Ba2IrMnO6 [Fm-3m], neutral Ir vacancy, 40-atom cell, from the pure elements
functional: r2SCAN meta-GGA
remark: doubtful
defect formation energy: 3.30 eV